Calculated properties

[DFT (PBEsol)] Na2YAgI2Br4 (P1) (remark: doubtful: the cell and its end members may not have kept one structure): ΔH_mix relative to Na2YAgI6 (R3) and Na2YAgBr6 (R3) = -2.995 meV atom⁻¹